monoclinic Ti2MoPtSi4 (space group Pm, no. 6), (001) biaxial strain, ε = +3%
functional: DFT (PBE)
remark: doubtful: the average over energy may be far from the value at the Fermi level itself, and can even change the other way
average DOS within approximately ±0.2 eV of the Fermi level: 0.673 states/eV per atom

hexagonal TaSe2 (space group P63/mmc, no. 194)
functional: DFT-LDA
average DOS within approximately ±0.2 eV of the Fermi level: 0.830 states/eV per atom